Computed values

formula, space group, system, theory, remark, E_vac − E_CBM [eV], lab value
RbAuO2, Cmcm, "(100) surface, 11.8 Å film", GGA-PBEsol, -, 2.76, -
SiH, "P-3m1, trigonal", "2D form, number of layers: 1", PBE0@PBE, -, 2.25, -
rock-salt RbF, Fm-3m, "(001) surface, 16.8 Å film", GGA-PBEsol, -, 0.72, -
layered hexagonal AlN, -, "(10-10) surface, 17.2 Å thick layer", PBEsol+D3(BJ), -, 2.71, "AlN (wurtzite, P63mc): electron affinity 1.9 eV (298 K)"
ordered In0.4Ga0.6As, "C2, monoclinic", "(100) surface, 18.5 Å thick layer", PBE0@PBE, -, 3.40, -
4H-SiC, -, "(10-10) surface, film thickness: 8.0 Å, termination: H", HSE06@PBE, -, 1.87, -
CuPt-ordered Al0.5Ga0.5As, "R3m, rhombohedral", "(11-20) surface, 8.1 Å thick layer", HSE06@PBE, -, 3.79, -
In2PSb, P3m1, "(11-20) surface, 4.4 Å film", revPBE+D3(BJ), -, 3.28, -
ordered Hf0.5Ti0.5O2, "P2/c, monoclinic", "(001) surface, 10.1 Å thick layer", HSEsol, -, 3.39, -
In3PAsSb, "Cm, monoclinic", "(010) surface, 8.7 Å thick layer", DFT-LDA, -, 4.13, -
Cu2Bi2Al2S3Cl8, "P63/m, hexagonal", "2D form, number of layers: 1", HSE, -, 4.64, -
MoO2Br2, -, 2D form, r²SCAN, -, 5.59, -
Bi2SeTe2, "R3m, rhombohedral", "2D form, number of layers: 1", DFT-LDA, doubtful, 5.13, -
HfO2, Pca21, "(100) surface, 7.8 Å film", HSE06@PBE, -, 2.42, HfO2 (phase not stated): electron affinity 2.5 eV
CdZnCl2Br2, "Cm, monoclinic", "2D form, thickness of 2 layers", PBE0@PBE, -, 3.11, -
2H-WTe2, -, "2D form, thickness of 4 layers", DFT-LDA, -, 3.84, -
InTe, "R3m, rhombohedral", "2D form, thickness of 2 layers", HSE, doubtful, 3.77, -
h-MgO, "P63/mmc, hexagonal", "(10-10) surface, 9.1 Å thick layer", DFT-LDA, -, 2.54, "MgO (rocksalt, Fm-3m): electron affinity 0.85 eV (300 K)"
GeSi5, Imm2, "(010) surface, 17.4 Å film, hydrogen-capped", r²SCAN, -, 3.66, -
rosiaite (PbSb2O6), -, "(11-20) surface, 8.1 Å thick layer", HSE, -, 4.63, -
hexagonal-diamond Ge, "P63/mmc, hexagonal", "(10-10) surface, film thickness: 13.8 Å, termination: H", GGA-PBEsol, -, 3.74, -
chalcopyrite CuAlSe2, "I-42d, tetragonal", "(110) surface, 3.9 Å thick layer", GGA-PBEsol, -, 3.39, -
Sb3GaSe4Te2, "Cm, monoclinic", "2D form, number of layers: 1", rev-vdW-DF2, doubtful, 4.92, -
YSc2Al2N5, C2/m, "(100) surface, 18.4 Å film", GGA-PBE, -, 4.65, -
HfGeO4, "I-4m2, tetragonal", "(100) surface, 3.8 Å thick layer", HSE06@PBE, -, 4.10, -
Janus SnSSe, -, "2D form, thickness of 3 layers", PBE+D3(BJ), doubtful, 5.01, -
HfZrO3Te, Pmm2, "sheet, 1 layer", HSE06@PBE, doubtful, 3.76, -
diamond cubic Si, Fd-3m, "(111) surface, 12.5 Å film, hydrogen-capped", PBE0@PBE, -, 3.20, -
ordered Ge0.75Sn0.25, "P3m1, trigonal", "(11-20) surface, film thickness: 4.2 Å, termination: H", r²SCAN, -, 2.68, -
CuNbO3, "R-3c, rhombohedral", "(11-20) surface, 7.7 Å thick layer", GGA-PBEsol, -, 4.70, -
GeSiN2O, "P21, monoclinic", "(100) surface, 9.7 Å thick layer", PBE0@PBE, -, 3.12, -
InP, -, "(110) surface, 12.6 Å thick layer", HSE06@PBE, -, 4.01, "electron affinity 4.38 eV (single crystal, (110) face, photoelectric threshold minus gap)"